Computed values

- SnAg [P6̄m2]: GGA-PBE volume 22.8 Å³/atom
- Al₂Te₃ [P6₁]: PBE0@PBE calculated bandgap energy 2.50 eV; vs expt.: Al2Te3 (phase not stated): band gap = 2.5 eV
- TiZrO₄ [Pmma], (001) biaxial strain, ε = -4.5%: r²SCAN volume 12.5 Å³/atom
- PtHfS₄ [P2/m]: SevenNet-0+D3(BJ) (machine-learned potential) volume 18.8 Å³/atom